SiH2F* → SiHF* + H* on Rh(211) by harmonic transition-state theory on rev-vdW-DF2 (remark: this method missed its lab check on barriers; a bond is so stretched that an adsorbate may be little more than its pieces) → log10 of the forward rate coefficient in s⁻¹ at 200 °C 13.0, log10 of the forward rate coefficient in s⁻¹ at 300 °C 13.1, log10 of the forward rate coefficient in s⁻¹ at 400 °C 13.1
the reaction AlH3I* → AlH2I* + H* on Cu(111) by harmonic transition-state theory on rev-vdW-DF2 (remark: this method missed its lab check on barriers; a bond is so stretched that an adsorbate may be little more than its pieces; the path may not begin at the reactant's pose; the saddle is mainly another motion than the bond's breaking) → log10 of the forward rate coefficient in s⁻¹ at 200 °C 12.2, log10 of the forward rate coefficient in s⁻¹ at 300 °C 12.2, log10 of the forward rate coefficient in s⁻¹ at 400 °C 12.3
SiCl2I* dissociation to SiClI* + Cl* on the CoSi(100) surface exposing both Co and Si by harmonic transition-state theory on RPBE//rev-vdW-DF2 → log10 of the forward rate coefficient in s⁻¹ at 200 °C 9.4, log10 of the forward rate coefficient in s⁻¹ at 300 °C 10.0, log10 of the forward rate coefficient in s⁻¹ at 400 °C 10.4, log10 of the reverse rate constant in s⁻¹ at 300 °C, per site at unit coverages 11.6
the reaction CH3CH2C(C)O* + O* → CH3CHC(C)O* + OH* on Mo(321) by harmonic transition-state theory on RPBE//rev-vdW-DF2 → log10(kf/s⁻¹) at 200 °C, per site at unit coverages -1.1, log10(kf/s⁻¹) at 300 °C, per site at unit coverages 1.4, log10(kf/s⁻¹) at 400 °C, per site at unit coverages 3.1, log10 of the reverse rate constant in s⁻¹ at 300 °C, per site at unit coverages 7.5
C2H2* → CHC* + H* on Ru(0001) by harmonic transition-state theory on optB88-vdW//rev-vdW-DF2 (remark: the same calculation in rev-vdW-DF2 missed its lab check on barriers) → log10 of the forward rate coefficient in s⁻¹ at 200 °C 6.8, log10 of the forward rate coefficient in s⁻¹ at 300 °C 7.9, log10 of the forward rate coefficient in s⁻¹ at 400 °C 8.8, log10 of the reverse rate constant in s⁻¹ at 300 °C, per site at unit coverages 6.9, log10 of the reactive sticking coefficient at 300 °C 0.0
surface reaction TiF2* + H* → TiF* + HF* on the Si-terminated (111) surface of C54 TiSi2 by harmonic transition-state theory on r2SCAN+rVV10//rev-vdW-DF2 (remark: the same calculation in rev-vdW-DF2 missed its lab check on barriers; the saddle is only one stage's, and another may be higher; DFT didn't follow the whole path) → log10(kf/s⁻¹) at 200 °C, per site at unit coverages -1.5, log10(kf/s⁻¹) at 300 °C, per site at unit coverages 1.0, log10(kf/s⁻¹) at 400 °C, per site at unit coverages 2.8, log10 of the reverse rate constant in s⁻¹ at 300 °C, per site at unit coverages 11.9
the reaction CH2CH* + O* → C2H2* + OH* on W(110) by harmonic transition-state theory on optB88-vdW//rev-vdW-DF2 (remark: the same calculation in rev-vdW-DF2 missed its lab check on barriers; a lower path, on which other bonds change too, may exist) → log10(kf/s⁻¹) at 200 °C, per site at unit coverages -0.9, log10(kf/s⁻¹) at 300 °C, per site at unit coverages 1.5, log10(kf/s⁻¹) at 400 °C, per site at unit coverages 3.3, log10 of the reverse rate constant in s⁻¹ at 300 °C, per site at unit coverages 1.9
the reaction Ti(CH3)2Cl2* + H* → Ti(CH3)Cl2* + CH4* on Al-terminated γ-TiAl(110) by harmonic transition-state theory on r2SCAN+rVV10//rev-vdW-DF2 (remark: the same calculation in rev-vdW-DF2 missed its lab check on barriers; the slab's lower magnetic state isn't used) → log10(kf/s⁻¹) at 200 °C, per site at unit coverages -3.4, log10(kf/s⁻¹) at 300 °C, per site at unit coverages -0.5, log10(kf/s⁻¹) at 400 °C, per site at unit coverages 1.6
reaction MoO2Br2* + SiH3* → MoO2Br* + SiH3Br* on Si-terminated hexagonal MoSi2(10-11) by harmonic transition-state theory on rev-vdW-DF2 (remark: this method missed its lab check on barriers) → log10(kf/s⁻¹) at 200 °C, per site at unit coverages -3.2, log10(kf/s⁻¹) at 300 °C, per site at unit coverages -0.3, log10(kf/s⁻¹) at 400 °C, per site at unit coverages 1.6, log10 of the reverse rate constant in s⁻¹ at 300 °C, per site at unit coverages 3.9
elementary step Al(N(CH3)2)F2* → F* + Al(N(CH3)2)F* on the Al termination of Al3Ta(110) by harmonic transition-state theory on r2SCAN+rVV10//rev-vdW-DF2 (remark: the same calculation in rev-vdW-DF2 missed its lab check on barriers) → log10 of the forward rate coefficient in s⁻¹ at 200 °C 4.2, log10 of the forward rate coefficient in s⁻¹ at 300 °C 6.0, log10 of the forward rate coefficient in s⁻¹ at 400 °C 7.2, log10 of the reverse rate constant in s⁻¹ at 300 °C, per site at unit coverages 13.1, log10 of the reactive sticking coefficient at 300 °C 0.0
the reaction AlClI2* → AlI2* + Cl* on Al-terminated θ-CuAl2(001) by harmonic transition-state theory on RPBE//rev-vdW-DF2 → log10 of the forward rate coefficient in s⁻¹ at 200 °C 9.0, log10 of the forward rate coefficient in s⁻¹ at 300 °C 9.6, log10 of the forward rate coefficient in s⁻¹ at 400 °C 10.1, log10 of the reverse rate constant in s⁻¹ at 300 °C, per site at unit coverages 9.6, log10 of the reactive sticking coefficient at 300 °C 0.0
reaction Co(acac)3* + H* → Co(acac)2* + Hacac* on Al/Co-terminated CoAl(110), Hacac: acetylacetone (enol), acac: acetylacetonate by harmonic transition-state theory on r2SCAN+rVV10//rev-vdW-DF2 (remark: the same calculation in rev-vdW-DF2 missed its lab check on barriers; the energy of spin polarization is rev-vdW-DF2's; may be too high, as its change with spin is borrowed; a lower minimum lies just before the saddle; DFT didn't follow the whole path; the slab's lower magnetic state isn't used) → log10(kf/s⁻¹) at 200 °C, per site at unit coverages -7.1, log10(kf/s⁻¹) at 300 °C, per site at unit coverages -3.6, log10(kf/s⁻¹) at 400 °C, per site at unit coverages -1.0
CH3OH* dissociation to CH3O* + H* on the NiSi(111) surface exposing both Ni and Si by harmonic transition-state theory on r2SCAN+rVV10//rev-vdW-DF2 (remark: the same calculation in rev-vdW-DF2 missed its lab check on barriers) → log10 of the forward rate coefficient in s⁻¹ at 200 °C 11.1, log10 of the forward rate coefficient in s⁻¹ at 300 °C 11.4, log10 of the forward rate coefficient in s⁻¹ at 400 °C 11.6, log10 of the reverse rate constant in s⁻¹ at 300 °C, per site at unit coverages -2.1, log10 of the reactive sticking coefficient at 300 °C 0.0
breakdown of Ni(PF3)4 already adsorbed on Al/Ni-terminated NiAl(110) into Ni(PF3)3* and PF3* by harmonic transition-state theory on rev-vdW-DF2 (remark: this method missed its lab check on barriers) → log10 of the forward rate coefficient in s⁻¹ at 200 °C 0.2, log10 of the forward rate coefficient in s⁻¹ at 300 °C 2.5, log10 of the forward rate coefficient in s⁻¹ at 400 °C 4.2, log10 of the reverse rate constant in s⁻¹ at 300 °C, per site at unit coverages -7.6, log10 of the reactive sticking coefficient at 300 °C -11.6
dissociation of adsorbed MoO2Cl2 into adsorbed MoOCl2 and O on Mo/N-terminated β-Mo2N(001) by harmonic transition-state theory on optB88-vdW//rev-vdW-DF2 (remark: the same calculation in rev-vdW-DF2 missed its lab check on barriers; it probably has a faster way to split) → log10 of the forward rate coefficient in s⁻¹ at 200 °C -4.0, log10 of the forward rate coefficient in s⁻¹ at 300 °C -0.9, log10 of the forward rate coefficient in s⁻¹ at 400 °C 1.2, log10 of the reverse rate constant in s⁻¹ at 300 °C, per site at unit coverages 7.5, log10 of the reactive sticking coefficient at 300 °C 0.0
the reaction SiH3CH2CHCH2* → CH2CHCH2* + SiH3* on Si-terminated CoSi2(111) by harmonic transition-state theory on RPBE//rev-vdW-DF2 (remark: the reactant is unbound in this method, so this means little) → log10 of the forward rate coefficient in s⁻¹ at 200 °C -2.5, log10 of the forward rate coefficient in s⁻¹ at 300 °C 0.1, log10 of the forward rate coefficient in s⁻¹ at 400 °C 1.9
the reaction Ti(NH3)Cl3* → Ti(HCl)(NH2)Cl2* on N/Ti-terminated TiN(100) by harmonic transition-state theory on r2SCAN+rVV10//rev-vdW-DF2 (remark: the same calculation in rev-vdW-DF2 missed its lab check on barriers; further bonds break past the saddle) → log10 of the forward rate coefficient in s⁻¹ at 200 °C -4.1, log10 of the forward rate coefficient in s⁻¹ at 300 °C -1.0, log10 of the forward rate coefficient in s⁻¹ at 400 °C 1.1, common logarithm of the rate constant of the back reaction in s⁻¹ at 300 °C 8.8
CH3O* -> CH3* + O* on IrSi(011) with Si termination, in the b < a < c setting by harmonic transition-state theory on RPBE//rev-vdW-DF2 → log10 of the forward rate coefficient in s⁻¹ at 200 °C -12.4, log10 of the forward rate coefficient in s⁻¹ at 300 °C -8.1, log10 of the forward rate coefficient in s⁻¹ at 400 °C -5.1, log10 of the reverse rate constant in s⁻¹ at 300 °C, per site at unit coverages -6.8
the reaction CHCHCHCCH* → CHCCH* + C2H2* on Si-terminated TaSi2(10-12) by harmonic transition-state theory on RPBE//rev-vdW-DF2 → log10 of the forward rate coefficient in s⁻¹ at 200 °C 1.2, log10 of the forward rate coefficient in s⁻¹ at 300 °C 3.2, log10 of the forward rate coefficient in s⁻¹ at 400 °C 4.5
AlCl3F(a) → AlCl2F(a) + Cl(a) on the Al-terminated (110) face of Al3Ti by harmonic transition-state theory on optB88-vdW//rev-vdW-DF2 (remark: the same calculation in rev-vdW-DF2 missed its lab check on barriers) → log10 of the forward rate coefficient in s⁻¹ at 200 °C 12.3, log10 of the forward rate coefficient in s⁻¹ at 300 °C 12.3, log10 of the forward rate coefficient in s⁻¹ at 400 °C 12.3, log10 of the reverse rate constant in s⁻¹ at 300 °C, per site at unit coverages 9.4
the reaction Ta((CH3)3CN)* → Ta* + (CH3)3CN* on N-terminated ε-TaN(10-11) by harmonic transition-state theory on r2SCAN+rVV10//rev-vdW-DF2 (remark: the same calculation in rev-vdW-DF2 missed its lab check on barriers; no saddle, and the path may rise further) → log10 of the forward rate coefficient in s⁻¹ at 200 °C 0.8, log10 of the forward rate coefficient in s⁻¹ at 300 °C 2.9, log10 of the forward rate coefficient in s⁻¹ at 400 °C 4.4, log10 of the reverse rate constant in s⁻¹ at 300 °C, per site at unit coverages 5.3
CH3N(CH)NH2(ads) → CH3NCH(ads) + NH2(ads) on Ni(111) by harmonic transition-state theory on RPBE//rev-vdW-DF2 → log10 of the forward rate coefficient in s⁻¹ at 200 °C 7.7, log10 of the forward rate coefficient in s⁻¹ at 300 °C 8.6, log10 of the forward rate coefficient in s⁻¹ at 400 °C 9.2, log10 of the reverse rate constant in s⁻¹ at 300 °C, per site at unit coverages -2.6
AlCl3F(a) → AlCl3(a) + F(a) on the Al-terminated (100) face of RuAl by harmonic transition-state theory on r2SCAN+rVV10//rev-vdW-DF2 (remark: the same calculation in rev-vdW-DF2 missed its lab check on barriers) → log10 of the forward rate coefficient in s⁻¹ at 200 °C 4.7, log10 of the forward rate coefficient in s⁻¹ at 300 °C 6.2, log10 of the forward rate coefficient in s⁻¹ at 400 °C 7.3, log10 of the reverse rate constant in s⁻¹ at 300 °C, per site at unit coverages 9.7
reaction HfCl4* + Si* → HfCl3* + SiCl* on Si-terminated HfSi(210) (axes b < c < a) by harmonic transition-state theory on r2SCAN+rVV10//rev-vdW-DF2 (remark: the same calculation in rev-vdW-DF2 missed its lab check on barriers; the barrier may be too low, as DFT didn't follow the whole path) → log10(kf/s⁻¹) at 200 °C, per site at unit coverages -4.8, log10(kf/s⁻¹) at 300 °C, per site at unit coverages -1.8, log10(kf/s⁻¹) at 400 °C, per site at unit coverages 0.3, log10 of the reverse rate constant in s⁻¹ at 300 °C, per site at unit coverages 3.4